DFT results

With r²SCAN, we obtain for an O atom (bonded to 2 In and 2 Zn; 3.75 Å from the defect) at interstitial H (charge -1; as H on metal; nearest metals Ga at 1.6 Å, Zn at 1.8 Å, Zn at 2.9 Å, Ga at 3.1 Å and Zn at 3.5 Å) in amorphous InGaZnO4 (remark: not checked against measurements; a learned potential made the glass; usually not the lowest form at this charge; includes a lasting rearrangement of the glass; without the cell's charged background, about 0.2 eV higher per unit of positive charge; with the core hole its sign may differ) an initial-state ΔBE(O 1s) vs. the O mean in the defect-free film of -0.33 eV and an O 1s binding energy shift without final-state effects, relative to the same atom in the absence of the defect of -0.25 eV.